Formula & Symmetry & Theory & Net magnetic moment [μB/atom] \\
\hline
BaRhPuS₃ & Cmcm, orthorhombic & r2SCAN & 0.0 \\
SrTiAsF & P4/nmm, tetragonal & r2SCAN & 0.4 \\